[PET-MAD-S 1.6 (machine-learned potential)] Al3Ga4As7 (space group R3, no. 146): shear modulus (Hill average) = 40.26 GPa, Young's modulus (Hill average) = 100.5 GPa, Poisson's ratio (Hill average) = 0.248, Vickers hardness (empirical estimate) = 6.079 GPa, longitudinal speed of sound in a polycrystal = 5.120 km/s, transverse speed of sound in a polycrystal = 2.962 km/s
[r²SCAN] MnRb3Cl5 (space group I4/mcm, no. 140), keeping the Cs3MnCl5 lattice: shear modulus (Hill average) = 4.58 GPa, Young's modulus (Hill average) = 11.35 GPa, elastic constant C11 = 11.43 GPa, elastic constant C12 = 3.51 GPa, elastic constant C13 = 5.64 GPa, elastic constant C33 = 14.10 GPa